DFT results

compound	case	theory	remark	minimum Si–N bond length [Å]	longest Si–N bond length [Å]	r(Si_surf–F_ads) [Å]
bare β-Si3N4(0001)	surface Si atom (bonded to 3 N, and to F of the adsorbate; 0.2 Å below the adsorbate-free surface's top heavy atom; one of 3 alike) beside reacted ClF3 (split into Cl (on N) and 3 × F (on Si)), coverage 0.67 per nm²	r2SCAN+rVV10	the surface is metastable, as it has a lower form; other products may be lower	1.68	1.77	1.57